Calculations on α-iron(III) oxide (R-3c) with revPBE yield a computed band gap of 0.69 eV. In the lab, it shows a band gap of 2.2 eV (α, pure).

Calculations on Ba$_{2}$In$_{2}$Se$_{5}$ (Pbca) with vdW-DF3-opt2 yield a computed band gap of 1.28 eV.

Calculations on Sm4GaSbS9 (Aea2) with RPBE (remark: 4f levels left out) yield a computed band gap of 2.25 eV. In experiments on Sm4GaSbS9 (Aea2), the optical gap is 2.23 eV (orthorhombic).

Calculations on BST50 (Fm-3m) (on the r2SCAN structure) with HISS yield a computed band gap of 3.98 eV. Experiment gives Ba0.5Sr0.5TiO3 (alloy, Pm-3m) an optical gap of 3.05 eV (film, spin-coated at 5500 rpm on Si(100), annealed 850 C, reflectance Tauc plot).

Calculations on Sr(N3)2 (Fddd) with BLYP yield a computed band gap of 3.63 eV.

With mTASK, we obtain for α-indium(I) chloride (on the r2SCAN+rVV10 structure) a computed band gap of 3.04 eV.

Calculations on manganese aluminate spinel with B3LYP yield a computed band gap of 4.88 eV.

With vdW-DF2, we obtain for Rb$_{3}$Sb$_{2}$Br$_{9}$ (P-3m1) a computed band gap of 1.91 eV. Experimentally, it has an optical gap of 2.48 eV.